First-principles data

Compound & Space group & System & Method & Remark & Result & experimental value \\
\hline
B2 LiMg & - & - & DFT-LDA & - & density of states within about 0.2 eV of the Fermi level 0.405 states/eV per atom; mean Fermi velocity 9.171 10⁵ m/s; shear modulus (Hill average) 18.44 GPa; Young's modulus (Hill average) 45.57 GPa; elastic constant C11 39.80 GPa; elastic constant C12 23.14 GPa & - \\
As1 Ga1 In1 N1 & P3m1 & (0001) in-plane biaxial strain of +2.4% & PBE+SOC & - & density of states within about 0.2 eV of the Fermi level 0.272 states/eV per atom; mean Fermi velocity 3.703 10⁵ m/s & - \\
As1 Mn2 & P4/nmm & in the ferromagnetic phase & r2SCAN meta-GGA & - & density of states within about 0.2 eV of the Fermi level 0.646 states/eV per atom; spin polarisation near the Fermi level -14.99 %; largest spin moment on one atom 3.382 μB & As1 Mn2 (Cu2Sb (C38) type, P4/nmm): ordered moment 3.5 μB (for Mn, 298 K, B site, neutron diffraction) \\
V2 W3 & C2/m & uniaxially strained by +3.6% along [001] & DFT (PBEsol) & - & density of states within about 0.2 eV of the Fermi level 0.583 states/eV per atom; uniaxial stress, positive in tension 8.269 GPa & - \\
B2 RhFe & - & - & SCAN & - & density of states within about 0.2 eV of the Fermi level 0.779 states/eV per atom; mean Fermi velocity 3.260 10⁵ m/s; spin polarisation near the Fermi level -80.91 %; largest spin moment on one atom 3.377 μB & ordered moment 3.2 μB (CsCl type, for Fe, ferromagnetic phase, above transition, neutron diffraction) \\
Zr2Ni2Ge3Si & Pm & +5.4% shear strain between [100] and [010] & LAK & - & density of states within about 0.2 eV of the Fermi level 0.292 states/eV per atom & - \\
L10 PtZn & P4/mmm & (001)-plane biaxial strain: +1%, cell clamped out of plane & WC & - & density of states within about 0.2 eV of the Fermi level 0.222 states/eV per atom; mean Fermi velocity 10.96 10⁵ m/s & - \\
Al5 Pt1 & P4/mmm & - & DFT (PBEsol) & - & density of states within about 0.2 eV of the Fermi level 0.377 states/eV per atom & - \\
Ti$_{2}$InC MAX phase & - & - & DFT (PBEsol) & - & density of states within about 0.2 eV of the Fermi level 0.305 states/eV per atom & - \\
O6 Pb2 Ta1 Ti1 & Fm$\bar{3}$m & under an applied pressure of 4 GPa & r2SCAN meta-GGA & - & density of states within about 0.2 eV of the Fermi level 0.272 states/eV per atom & - \\
ordered NbAs$_{0.25}$P$_{0.75}$ & Cm & - & DFT (PBE) & doubtful & density of states within about 0.2 eV of the Fermi level 0.158 states/eV per atom & - \\
Li2I3 & R-3c & - & r2SCAN meta-GGA & - & density of states within about 0.2 eV of the Fermi level 0.952 states/eV per atom & - \\
C1 N2 Pb1 Ti2 & P3m1 & at the lattice parameters of Ti$_{2}$NiCN$_{2}$ & optB88-vdW & doubtful & density of states within about 0.2 eV of the Fermi level 0.110 states/eV per atom & - \\
B2 N1 P1 & P$\bar{3}$m1 & - & LAK & - & density of states within about 0.2 eV of the Fermi level 0.265 states/eV per atom & - \\
CrB-type VB & Cmcm & -0.75% biaxial strain in the (001) plane & DFT (PBEsol) & - & density of states within about 0.2 eV of the Fermi level 0.300 states/eV per atom; mean Fermi velocity 3.918 10⁵ m/s & - \\
L11 PtCu & R$\bar{3}$m & - & DFT (PBE) & - & density of states within about 0.2 eV of the Fermi level 0.436 states/eV per atom; mean Fermi velocity 7.285 10⁵ m/s & - \\